Simulation summary

crystal  system  functional  remark  stable charge with the Fermi level at the VBM of Si [e]  stable charge with the Fermi level at the CBM of Si [e]
a Si vacancy near the interface of SiO2 on Si(001) (model 3)  4.8 Å into the Si from interface 2, at a site bonded to 4 Si  HISS  one site in one model; shallow levels aren't counted; a nearby site is lower; a lower state of another sort isn't counted; the defect moves or rebonds away from this site  1  -1